DFT results

| Compound | Symmetry | System | Method | Mean in-plane tensile surface stress [N/m] |
|---|---|---|---|---|
| cubic Laves phase GdAl₂ (100) surface | - | a half-occupied layer of Al termination above Gd | DFT (r2SCAN) | 1.6 |
| cubic LaBi (111) surface | Fm3̄m | a half-occupied layer of Bi termination above La | r2SCAN+rVV10 | -0.2 |
| tetragonal Ba₂Sr₂Bi₂O (100) surface | I4/mmm | Ba₂Sr₂Bi₂O termination above Ba₂Sr₂Bi₂O | r2SCAN+rVV10 | 0.6 |
| rhombohedral Hf₂AlN (101̄1) surface | R3̄m | a half-occupied layer of Al termination above Hf | DFT (r2SCAN) | 1.7 |
| orthorhombic Cs₂Mn₃Te₄ (001) surface | Ibam | a half-occupied layer of Cs termination above 2 Te | r2SCAN+rVV10 | -0.2 |
| Ni4Au2Si7 | C2/m | (100) surface, ending in Au over Si | DFT (r2SCAN) | 1.8 |
| monoclinic In₅S₇ (101) surface | C2/m | S termination above S and S | DFT (r2SCAN) | 0.0 |
| triclinic RbCON₄H (001) surface | P1̄ | 2 N termination above RbN | DFT (r2SCAN) | 0.1 |